First-principles data

According to HSE06, a neutral Ga vacancy (next to 4 Au and 6 Cu) in Au3Cu7Ga4 in P-1 (28-atom cell) has a DOS near EF (about ±0.4 eV) of 0.249 states/eV per atom.
According to r2SCAN, the Co_Cu defect in Pd3Cu in Pm-3m (1/8 substitution) (remark: doubtful) has a DOS near EF (about ±0.4 eV) of 0.962 states/eV per atom, a spin polarisation of the electronic states near the Fermi level of -9.67 % and a M_tot per cell of 2.839 μB.
At the HSE06 level, the neutral Vac_Zn defect in Ba4ZnAl in P4/mmm (simulation box of 24 atoms) shows a DOS near EF (about ±0.4 eV) of 0.865 states/eV per atom.
At the r2SCAN level, a neutral Pt vacancy (next to 8 Pt, 2 Sb and 2 Zn) in Pt6ZnSb in P4/mmm (32-atom cell) shows a DOS near EF (about ±0.4 eV) of 0.473 states/eV per atom.
According to HSE06, the neutral Cu_Pt defect (4-fold site) in Ba2Pt3CuGe4 in P-4m2 (simulation box of 30 atoms) has a DOS near EF (about ±0.4 eV) of 0.403 states/eV per atom.
At the PBEsol level, a neutral Fe vacancy (site 3 of 3) in Hf2Fe7 in C2/m (36-atom cell) shows a DOS near EF (about ±0.4 eV) of 1.053 states/eV per atom, a spin polarisation of the electronic states near the Fermi level of -15.31 %, a M_tot per cell of 48.13 μB and a maximum spin magnetic moment on a single atom of 2.229 μB.
According to BEEF-vdW, the neutral H_i defect in Sr4Ag in Pm-3m (simulation box of 35 atoms) has a DOS near EF (about ±0.4 eV) of 1.002 states/eV per atom.
At the LDA level, Mn3FeNi12 in Cmmm shows a DOS near EF (about ±0.4 eV) of 0.987 states/eV per atom, a spin polarisation of the electronic states near the Fermi level of -10.10 % and a maximum spin magnetic moment on a single atom of 3.452 μB.